DFT results

| formula | space group | case | theory | result |
|---|---|---|---|---|
| 1T-ZrTe2 | - | +3.6% shear strain between [11-20] and [1-100] | HSE06+D3(BJ) | density of states within about 0.2 eV of the Fermi energy 0.136 states/eV per atom |
| Fe2Pt3Ni2 | No. 8 | - | DFT-PBEsol | cell volume per atom 12.9 Å³/atom |